- peracetic acid/HF-mediated oxidation of the Ge-Ge bond of Ge(GeH3)3-GeH3 (cluster model for Ge) in water, 3 additional explicit water molecules, 1 M preassociated etchant, single-step oxidation: ωB97M-V/SMD//B3LYP-D4 (remark: this method missed its lab check) electronic energy of the reactant complex relative to the separated reactants -38.4 kJ/mol, electronic energy of the product complex relative to the separated reactants -385.1 kJ/mol
- aqueous WO2(OH)-OWO2OH + HF2⁻ reaction (W–O cleavage, WO3 cluster model), 4 added explicit waters, c(etchant) = 1 mol/L, via initial addition of the new group to the metal: ωB97M-V/SMD//B3LYP-D4 (remark: this method missed its lab check; includes the metal's uptake of water; the metal may hold too few waters; forms with a further bridge, which can be much lower, were left out) electronic energy of the reactant complex relative to the separated reactants -146.8 kJ/mol, electronic energy of the first transition state relative to the separated reactants (W-F forms and H transfer) -131.1 kJ/mol, electronic energy of the first intermediate relative to the separated reactants (with the bond whole and a new group other than water on the metal) -177.8 kJ/mol, electronic energy of the second transition state relative to the separated reactants (W-F forms) -136.9 kJ/mol, electronic energy of the second intermediate relative to the separated reactants (with the bond whole and a new group other than water on the metal) -200.3 kJ/mol, electronic energy of the third transition state relative to the separated reactants (H transfer) -130.0 kJ/mol
- Si-N cleavage reaction in silicon nitride wet etching by aqueous H2F3⁻ (model cluster Si(OH)F2-NHSiH3), associative attack at 1 molar etchant, with 3 more water molecules included explicitly: ωB97M-V/SMD//B3LYP-D4 (remark: this method missed its lab check) electronic energy of the reactant complex relative to the separated reactants -48.1 kJ/mol, electronic energy of the first transition state relative to the separated reactants (Si-F forms) -47.3 kJ/mol, electronic energy of the first intermediate relative to the separated reactants (adduct) -75.0 kJ/mol, electronic energy of the second transition state relative to the separated reactants (2 H transfers) -58.7 kJ/mol, electronic energy of the second intermediate relative to the separated reactants (adduct) -98.2 kJ/mol, electronic energy of the product complex relative to the separated reactants -137.4 kJ/mol
- Ti–O bond cleavage in Ti(OH)3-OTi(OH)3 (a cluster model of TiO2) by aqueous NH2OH attacking through its O atom, 3 added explicit waters, c(etchant) = 1 mol/L, via initial addition of the new group to the metal: ωB97M-V/SMD//B3LYP-D4 (remark: this method missed its lab check; includes the metal's uptake of water; the metal may hold too few waters; forms with a further bridge, which can be much lower, were left out) electronic energy of the reactant complex relative to the separated reactants -76.8 kJ/mol, electronic energy of the first transition state relative to the separated reactants (Ti-O forms and H transfer) -72.4 kJ/mol, electronic energy of the intermediate relative to the separated reactants (with the bond whole and a new group other than water on the metal) -99.2 kJ/mol, electronic energy of the second transition state relative to the separated reactants (Ti-O breaks) -62.4 kJ/mol, electronic energy of the product complex relative to the separated reactants -75.6 kJ/mol
- Si-O bond rupture in Si(OH)2F-OH by HF accompanied by HCl in aqueous solution, with 3 extra water molecules treated explicitly, 1 mol L⁻¹ preassembled etchant, via an associative pathway: ωB97M-V/SMD//B3LYP-D4 (remark: this method missed its lab check) electronic energy of the reactant complex relative to the separated reactants -51.2 kJ/mol, electronic energy of the first transition state relative to the separated reactants (Si-F forms and H transfer) -28.0 kJ/mol, electronic energy of the first intermediate relative to the separated reactants (adduct) -64.4 kJ/mol, electronic energy of the second transition state relative to the separated reactants (H transfer) -47.5 kJ/mol, electronic energy of the second intermediate relative to the separated reactants (adduct) -70.0 kJ/mol, electronic energy of the third transition state relative to the separated reactants (Si-O breaks) -63.7 kJ/mol
- the aqueous cleavage of the Ti-O bond of Ti(OSiH3)2(OH)-OSiH3 (a cluster model of a silicate of Ti) by OH⁻, 3 further explicit waters, etchant at 1 mol/L, hydrolysis: ωB97M-V/SMD//B3LYP-D4 (remark: this method missed its lab check; includes the metal's uptake of water; the metal may hold too few waters; forms with a further bridge, which can be much lower, were left out) electronic energy of the reactant complex relative to the separated reactants -126.9 kJ/mol, electronic energy of the transition state relative to the separated reactants (Ti-O breaks) -94.7 kJ/mol, electronic energy of the product complex relative to the separated reactants -104.0 kJ/mol
- the aqueous cleavage of the Al-N bond of Al(OH)2(H2O)-NHAl(OH)2(H2O) (a cluster model of AlN) by HCl, 3 further explicit waters, etchant at 1 mol/L, its parts already together, direct path with no adduct: ωB97M-V/SMD//B3LYP-D4 (remark: this method missed its lab check; includes the metal's uptake of water; the metal may hold too few waters; forms with a further bridge, which can be much lower, were left out) electronic energy of the reactant complex relative to the separated reactants -123.6 kJ/mol, electronic energy of the transition state relative to the separated reactants (Al-Cl forms and Al-N breaks) -51.4 kJ/mol, electronic energy of the product complex relative to the separated reactants -153.3 kJ/mol
- aqueous cleavage of the Si-Si bond of SiF2-Si on an edge of a ten-atom cage cut from silicon and capped with H, as on a (100) face (a cluster model of silicon) by acid hydrolysis with H3O⁺, associative attack at 1 molar etchant, with 3 more water molecules included explicitly: ωB97M-V/SMD//B3LYP-D4 (remark: this method missed its lab check; probably too high, as the hydronium must stay beside the bond) electronic energy of the reactant complex relative to the separated reactants -24.3 kJ/mol, electronic energy of the first intermediate relative to the separated reactants (adduct) -0.5 kJ/mol, electronic energy of the second transition state relative to the separated reactants (H transfer) 5.4 kJ/mol, electronic energy of the second intermediate relative to the separated reactants (adduct) 4.6 kJ/mol, electronic energy of the third intermediate relative to the separated reactants (with the bond broken and a new group on the center) 49.3 kJ/mol, electronic energy of the fourth transition state relative to the separated reactants (H transfer) 52.3 kJ/mol
- rupture of the silicon–carbon bond of the low-k organosilicate model compound Si(OH)3-CH3 by the F⁻ anion in an aqueous medium, associative attack at 1 molar etchant, with 6 more water molecules included explicitly: ωB97M-V/SMD//B3LYP-D4 (remark: this method missed its lab check) electronic energy of the reactant complex relative to the separated reactants -56.7 kJ/mol, electronic energy of the first transition state relative to the separated reactants (Si-F forms) -16.9 kJ/mol, electronic energy of the intermediate relative to the separated reactants (adduct) -29.5 kJ/mol, electronic energy of the second transition state relative to the separated reactants (Si-C breaks and H transfer) 105.2 kJ/mol, electronic energy of the product complex relative to the separated reactants -124.5 kJ/mol
- wet-etch step in which HF and H3O⁺ in water jointly break the Ti-O bond of the TiO2 cluster model TiF3-OTi(OH)3, 3 additional explicit water molecules, 1 M preassociated etchant, incoming ligand binds to the metal first: ωB97M-V/SMD//B3LYP-D4 (remark: this method missed its lab check; includes the metal's uptake of water; the metal may hold too few waters; forms with a further bridge, which can be much lower, were left out) electronic energy of the reactant complex relative to the separated reactants -143.7 kJ/mol, electronic energy of the product complex relative to the separated reactants -157.7 kJ/mol
- aqueous cleavage of the B-O bond of BF2-OSi(OH)3 (a cluster model of borosilicate glass) by HO2⁻ (keeping its O-O bond), associative attack at 1 molar etchant, with 3 more water molecules included explicitly: ωB97M-V/SMD//B3LYP-D4 (remark: this method missed its lab check) electronic energy of the reactant complex relative to the separated reactants -89.6 kJ/mol, electronic energy of the first intermediate relative to the separated reactants (adduct) -190.6 kJ/mol, electronic energy of the second transition state relative to the separated reactants (H transfer) -111.6 kJ/mol, electronic energy of the second intermediate relative to the separated reactants (adduct) -121.8 kJ/mol, electronic energy of the product complex relative to the separated reactants -180.3 kJ/mol
- aq. H2O2 oxidation of Zn(OH)(H2O)2-SH (Zn-S bond, ZnS cluster model), 1 M etchant, +3 explicit H2O, multi-step oxidation: ωB97M-V/SMD//B3LYP-D4 (remark: this method missed its lab check; includes the metal's uptake of water; the metal may hold too few waters) electronic energy of the reactant complex relative to the separated reactants -84.3 kJ/mol, electronic energy of the first transition state relative to the separated reactants (Zn-O forms and H transfer) -41.8 kJ/mol, electronic energy of the intermediate relative to the separated reactants (with the bond whole and a new group other than water on the metal) -73.6 kJ/mol, electronic energy of the product complex relative to the separated reactants -233.0 kJ/mol